Calculated properties

We ran HSE on Na4TlY3O8 (R-3m) and found that its computed band gap Eg is 2.98 eV.
When ScCoCuSi2 (I-4m2) is calculated with r²SCAN, the spectral extent of optical hyperbolicity is 0.00 eV and the average interband ε₂ between 800 and 2500 nm is 29.
When Ba3SrS4 (P4/mmm) is calculated with r2SCAN+rVV10, the minimum strontium–sulfur bond distance d_min is 3.05 Å and the minimum barium–sulfur bond distance d_min is 3.10 Å.
When K2Fe(PO4)2 (P-3) is calculated with r2SCAN+U, the electron DOS effective mass is 10 mₑ, the effective density of states for electrons at T = 300 K is 8e+20 cm^-3, the energy distance to the next-lowest conduction band with the same spin orientation is 2.49 eV, the hole eff. mass is 26 mₑ, the mdh* is 13 mₑ and the effective DOS Nv (T = 300 K) is 1.2e+21 cm^-3.
When CrPS4 (C2/m) is calculated with r2SCAN+rVV10, the mdh* is 2.1 mₑ, the effective DOS Nv (T = 300 K) is 7.8e+19 cm^-3 and the valence-band separation Ev1 − Ev2 within the VBM spin channel is 0.15 eV.
We ran r2SCAN+rVV10 shifted to the HSE06 gap on P4O9 (R-3c) and found that its n∞ is 1.67, its optical dielectric constant is 2.80, its refractive index at a wavelength of 589 nm is 1.69, its birefringence in the long-wavelength limit is 0.041, its birefringence at a wavelength of 589 nm is 0.044 and its Abbe no. is 60.
We ran r²SCAN on CsNa2Ca2F7 (I4/mmm) and found that its modulus of the sodium nuclear quadrupole coupling e²Qq/h is 1.65 MHz, its highest NQR transition frequency for Na is 0.823 MHz, its electric field gradient (EFG) Vzz at calcium nuclei is -0.33 ×10²¹ V/m², its quadrupole asymmetry parameter for calcium is 0.00, its modulus of the calcium nuclear quadrupole coupling e²Qq/h is 0.329 MHz and its highest NQR transition frequency for Ca is 0.071 MHz.
We ran r²SCAN on GdOCl (P4/nmm) and found that its magnetization M is 0.00 μB/atom.